crystal  method  remark  electron barrier [eV]  hole barrier [eV]
1L-PbI2/Nb2CS2 interface  r²SCAN+rVV10 with HSE06 band edges  this method failed a lab check: a barrier's change between two contacts, against spectra  1.57  1.02
1L-GaS/RuO2(110) interface  r²SCAN+rVV10 with HSE06 band edges  this method failed a lab check: a barrier's change between two contacts, against spectra  1.87  1.41
HfB2 on top of BeTe(110)  r²SCAN with HSE06 band edges  this method failed a lab check: a barrier's change between two contacts on one III–V crystal; this method failed a lab check: a barrier's change between two nitrides or other such compounds on Si or Ge  1.70  0.712
NbGe2(10-10) [P6_222]/SiC(110) [F-43m]  r²SCAN+rVV10 with HSE06 band edges  this method failed a lab check: a barrier's change between two metals on one substrate  0.764  1.46